Calculated properties

## tetragonal VPt₇Ge₂ [#139], W on the vanadium site, substitution level 1/5
r2SCAN results
substitution energy: 1.03 eV

## monoclinic CsSbF₄ [#5], O on the F site (1-fold site), substitution level 1/16
r2SCAN+D3(BJ) results
substitution energy: 2.49 eV

## chalcostibite CuSbS2 [Pnma], Ag substituting for Sb, 1 in 8
optB88-vdW results
remark: doubtful: it includes the strain energy of another functional's geometry
substitution energy: 0.73 eV

## In7P3As4 [R3], Te substituting for As (site 2 of 2), 1 in 8
TM results
remark: doubtful: it includes the strain energy of another functional's geometry
substitution energy: 0.33 eV

## tetragonal Ti₃MoRuCo [#99], vanadium on the Mo site, substitution level 1/4
PBEsol results
substitution energy: 0.18 eV

## HfAsO4F [C2/m], N substituting for O (site 1 of 3), 1 in 16
HSE06 results
substitution energy: 4.88 eV

## MoAl5 [R-3c], Pt substituting for Mo, 1 in 8
MS-B86bl results
remark: doubtful: it includes the strain energy of another functional's geometry
substitution energy: 0.09 eV

## Zr2NiGe2 [C2/m], Co substituting for Ni, 1 in 6
vdW-DF-C09 results
remark: doubtful: it includes the strain energy of another functional's geometry
substitution energy: 0.17 eV